Task: estimate the DFT-r2SCAN result for SnPd₆Mn₂ [P1̄, No. 2].
Answer: main component Vzz of the EFG tensor at Mn 1.69 ×10²¹ V/m², Mn quadrupolar asymmetry parameter ηQ 0.78, unsigned quadrupole coupling constant (QCC) of Mn 13.5 MHz, highest-frequency Mn NQR line 3.71 MHz, main component Vzz of the EFG tensor at Sn -3.94 ×10²¹ V/m² and Sn quadrupolar asymmetry parameter ηQ 0.54

Q: What does r2SCAN+rVV10 give for Bi₂Mg [Cmcm, No. 63]?
A: The main component Vzz of the EFG tensor at Mg is -0.59 ×10²¹ V/m², the Mg quadrupolar asymmetry parameter ηQ is 0.90, the unsigned quadrupole coupling constant (QCC) of Mg is 2.83 MHz and the highest-frequency Mg NQR line is 0.759 MHz.

Q: What does DFT-r2SCAN give for Ga₈Rh₄Sc₃ [Fm3̄m, No. 225]?
A: The main component Vzz of the EFG tensor at Sc is 1.14 ×10²¹ V/m², the Sc quadrupolar asymmetry parameter ηQ is 0.00, the unsigned quadrupole coupling constant (QCC) of Sc is 6.04 MHz and the highest-frequency Sc NQR line is 1.30 MHz.

Task: estimate the r2SCAN+rVV10 result for PaRb₂I₅Cl [I4mm, No. 107].
Answer: main component Vzz of the EFG tensor at Rb 0.60 ×10²¹ V/m², Rb quadrupolar asymmetry parameter ηQ 0.20, unsigned quadrupole coupling constant (QCC) of Rb 1.92 MHz, highest-frequency Rb NQR line 0.968 MHz, main component Vzz of the EFG tensor at Cl 0.69 ×10²¹ V/m² and Cl quadrupolar asymmetry parameter ηQ 0.00

Q: What does r2SCAN+rVV10 give for PdTl₂I₂Br₄ [C2/m, No. 12]?
A: The main component Vzz of the EFG tensor at Br is 47.9 ×10²¹ V/m², the Br quadrupolar asymmetry parameter ηQ is 0.12, the unsigned quadrupole coupling constant (QCC) of Br is 358 MHz and the highest-frequency Br NQR line is 179 MHz.

Q: What does r2SCAN+rVV10 give for AgLa₂NaSe₄ [P2/m, No. 10]?
A: The main component Vzz of the EFG tensor at Na is 0.20 ×10²¹ V/m², the Na quadrupolar asymmetry parameter ηQ is 0.32, the unsigned quadrupole coupling constant (QCC) of Na is 0.509 MHz, the highest-frequency Na NQR line is 0.259 MHz, the main component Vzz of the EFG tensor at Ag is 1.10 ×10²¹ V/m² and the Ag quadrupolar asymmetry parameter ηQ is 0.64.

Q: What does DFT-r2SCAN give for Y3CoAl3Si2 [P-62m]?
A: The main component Vzz of the EFG tensor at Y is 1.87 ×10²¹ V/m², the Y quadrupolar asymmetry parameter ηQ is 0.92, the main component Vzz of the EFG tensor at Co is 4.45 ×10²¹ V/m², the Co quadrupolar asymmetry parameter ηQ is 0.00, the unsigned quadrupole coupling constant (QCC) of Co is 45.2 MHz and the highest-frequency Co NQR line is 9.68 MHz.

Task: estimate the DFT-r2SCAN result for Zn₉Ti₂Hf [R3̄m, No. 166].
Answer: main component Vzz of the EFG tensor at Hf 0.73 ×10²¹ V/m², Hf quadrupolar asymmetry parameter ηQ 0.00, unsigned quadrupole coupling constant (QCC) of Hf 59.8 MHz, highest-frequency Hf NQR line 12.8 MHz, main component Vzz of the EFG tensor at Ti 0.13 ×10²¹ V/m² and Ti quadrupolar asymmetry parameter ηQ 0.00

Task: estimate the r2SCAN+rVV10 result for TlSrPS4 [Pnma].
Answer: main component Vzz of the EFG tensor at Tl 5.19 ×10²¹ V/m², Tl quadrupolar asymmetry parameter ηQ 0.74, main component Vzz of the EFG tensor at Sr -3.16 ×10²¹ V/m², Sr quadrupolar asymmetry parameter ηQ 0.64, unsigned quadrupole coupling constant (QCC) of Sr 23.3 MHz and highest-frequency Sr NQR line 3.75 MHz

Q: What does r2SCAN+rVV10 give for LiCaBrCl2 [P21/m]?
A: The main component Vzz of the EFG tensor at Li is -0.084 ×10²¹ V/m², the Li quadrupolar asymmetry parameter ηQ is 0.27, the unsigned quadrupole coupling constant (QCC) of Li is 0.081 MHz, the highest-frequency Li NQR line is 0.041 MHz, the main component Vzz of the EFG tensor at Ca is 0.16 ×10²¹ V/m² and the Ca quadrupolar asymmetry parameter ηQ is 0.30.

Q: What does r2SCAN+U give for LiCu2F5 [Cmcm]?
A: The main component Vzz of the EFG tensor at Li is 0.117 ×10²¹ V/m², the Li quadrupolar asymmetry parameter ηQ is 0.07, the unsigned quadrupole coupling constant (QCC) of Li is 0.113 MHz, the highest-frequency Li NQR line is 0.056 MHz, the main component Vzz of the EFG tensor at Cu is -23.6 ×10²¹ V/m² and the Cu quadrupolar asymmetry parameter ηQ is 0.58.

Task: estimate the r2SCAN+U result for NbCe₃O₇ [Cmcm, No. 63].
Answer: main component Vzz of the EFG tensor at Nb 9.64 ×10²¹ V/m², Nb quadrupolar asymmetry parameter ηQ 0.52, unsigned quadrupole coupling constant (QCC) of Nb 74.6 MHz and highest-frequency Nb NQR line 12.2 MHz

Q: What does DFT-r2SCAN give for RuGaSr₂O₆ [Fm3̄m, No. 225]?
A: The main component Vzz of the EFG tensor at Sr is 0.076 ×10²¹ V/m², the Sr quadrupolar asymmetry parameter ηQ is 0.00, the unsigned quadrupole coupling constant (QCC) of Sr is 0.562 MHz, the highest-frequency Sr NQR line is 0.094 MHz, the main component Vzz of the EFG tensor at Ga is -0.012 ×10²¹ V/m² and the Ga quadrupolar asymmetry parameter ηQ is 0.00.

Q: What does r2SCAN+rVV10 give for SnAgSrTe₃ [P2₁/m, No. 11]?
A: The main component Vzz of the EFG tensor at Sn is -5.98 ×10²¹ V/m² and the Sn quadrupolar asymmetry parameter ηQ is 0.19.

Q: What does DFT-r2SCAN give for AmBiCaSrO₆ [P1̄, No. 2]?
A: The main component Vzz of the EFG tensor at Sr is -4.54 ×10²¹ V/m², the Sr quadrupolar asymmetry parameter ηQ is 0.38, the unsigned quadrupole coupling constant (QCC) of Sr is 33.4 MHz, the highest-frequency Sr NQR line is 5.51 MHz, the main component Vzz of the EFG tensor at Ca is -3.75 ×10²¹ V/m² and the Ca quadrupolar asymmetry parameter ηQ is 0.42.

Q: What does r2SCAN+rVV10 give for ZrSeS [P3m1, No. 156]?
A: The main component Vzz of the EFG tensor at Zr is -1.09 ×10²¹ V/m², the Zr quadrupolar asymmetry parameter ηQ is 0.00, the unsigned quadrupole coupling constant (QCC) of Zr is 4.64 MHz, the highest-frequency Zr NQR line is 1.39 MHz, the main component Vzz of the EFG tensor at Se is -1.32 ×10²¹ V/m² and the Se quadrupolar asymmetry parameter ηQ is 0.00.